w-AlN, silicon–vacancy complex (Si_Al–V_Al), charge +1, spin 3/2, about C1 symmetry, nucleus: Al with 4 N at 1.87 to 1.89 Å, 1.88 Å from the atom with the most spin by HSE06 (remark: the ground state is unsure; the isotropic part lacks core polarization) -> isotropic ²⁷Al HFCC -9.51 MHz, ²⁷Al dipolar hyperfine coupling b (A∥ = a_iso + 2b) 0.39 MHz
MgO (Fm-3m), Ga on Mg's site next to Sc on Mg's site, charge -1, spin 1/2, about C2v symmetry, nucleus: Mg with 6 O at 2.09 to 2.16 Å, 2.88 Å from the atom with the most spin, mean of 4 alike by PBEsol on HSE06 geometries (remark: not a gapped ground state in this method; the isotropic part lacks core polarization) -> isotropic part of the ²⁵Mg hyperfine tensor -2.99 MHz, ²⁵Mg axial hyperfine parameter b (A∥ = a + 2b) -0.32 MHz
InAs (F-43m), in uniaxial strain normal to (100), lateral lattice held by RPBE (remark: not checked against measurements) -> theoretical strength in uniaxial strain, taken at the first true-stress peak 11.5 GPa, nominal tensile strain at the stress maximum 36 %
pristine Ru(0001), band of the W-Cl stretch of Cl bonded to W (one mode per cell) at the reacting site after the step WCl4* → WCl3* + Cl* (earlier: WCl5 dissociates at its bond to Cl), 1.0 nm² surface cell by r2SCAN+rVV10 (remark: not checked against measurements; the product may have lower forms) -> per-cell infrared absorption intensity for light polarized normal to the surface 28 km/mol
aqueous reaction H14N6Si4 (SMILES N[Si]1(N)N[SiH2]N[SiH2]N[SiH2]N1) + H2O → Si(OH)(NH2)2(NHSiH2NHSiH2NHSiH2NH2), 1 M undissociated species in pure water, implicit solvent only by ωB97M-V/SMD//B3LYP-D4 (remark: checked against only a few measurements) -> ΔG of reaction (25 °C) -17.8 kJ mol⁻¹, electronic reaction energy -52.7 kJ mol⁻¹
amorphous organosilicate dielectric (SiCOH) with a CH₂ bridge fraction of 0.25 (model composition Si₃₂C₁₆O₄₈H₃₂), reaction Si-O + CH3OH → Si-OCH3 + H-O of one molecule with one Si-O bond, single site chosen for a low-energy transition state: bond length 1.64 Å, Si under attack with 3 O and 1 C neighbors, departing O with 2 Si neighbors and a bond angle of 131° by r2SCAN on r2SCAN+rVV10 geometries (remark: not checked against measurements; the glass is a bond-switching model) -> energy of the pre-reaction complex relative to the gas-phase molecule and the bare glass -0.31 eV
zinc-blende GaAs, tin–hydrogen complex (Sn_Ga–Hᵢ), charge +1, spin 1/2, about C3v symmetry, nucleus: Ga with 4 As at 2.45 to 2.47 Å, 4.09 Å from the atom with the most spin, mean of 3 alike by DD-PBE0 on HSE06 geometries (remark: this charge is never the stable one) -> local spin population from Voronoi analysis 0.019 electrons
Ba-substituted perovskite SrTiO₃ (4 Ba on Sr sites per 8 formula units), one quasi-random cell, (111) film at -2% biaxial strain, space group Cc, pseudocubic axes a ≤ b ≤ c, single domain at 0 K and fixed strain by PBEsol (remark: the same calculation in r2SCAN+rVV10 missed its lab check; functionals disagree on whether it's polar; for one orientation of the dopants; seems to include a switch that may be irreversible; the cell is polar, so this may be a frozen ferroelectric's response; omits the quantum motion that keeps real SrTiO3 non-polar) -> relative permittivity normal to the film between −1 and +1 MV/cm 352, electric-field-induced polarisation at 1 MV/cm along the stiffer of the two film-normal directions 8.12 μC cm⁻², stored energy density at an out-of-plane field of 1 MV/cm in the stiffer direction 3.65 J/cm³
Si(100)-(2×1), with one H on each dimer atom, etch step (*Si)2(*SiH)SiH + H2O2(g) → (*Si)2SiH(OH) + *SiH(OH) (H2O2 breaking the Si-Si dimer bond; biaxially strained by -2%), 1.14 nm² cell by rev-vdW-DF2//r2SCAN+rVV10 (remark: not checked against measurements) -> adsorption energy E_ads before reaction (negative = exothermic) -0.22 eV, reaction energy from separated reactants to product -4.92 eV
wurtzite ZnO with Ca on 50% of the cation sites, stress-free, one quasi-random Zn24Ca24O48 cell by HSE06 (remark: not checked against measurements) -> c-axis longitudinal acoustic velocity with piezoelectric stiffening 5.74 km/s
AlP (F4̄3m), tensile loading in the [110] direction, uniaxial stress state by r2SCAN (remark: on a k-mesh that may miss the band edges) -> calculated band gap at 0% tensile strain 1.92 eV, calculated band gap at 1% tensile strain 1.86 eV, calculated band gap at 2.5% tensile strain 1.75 eV, calculated band gap at 5% tensile strain 1.52 eV, calculated band gap at 7.5% tensile strain 1.28 eV, calculated band gap at 10% tensile strain 1.04 eV
polar orthorhombic (Pca21) HfO2 with Y on 6.25% of the cation sites and compensating vacancies on 1.56% of the O sites, (001) film at +2% biaxial strain, one quasi-random Hf30Y2O63 cell, lowest unconstrained path found for polarization reversal in 32 formula units by r2SCAN+rVV10 (remark: the saddle is unconfirmed) -> cell volume per cation at the saddle point 34.75 Å^3, calculated band-gap energy (at the transition state) 4.04 eV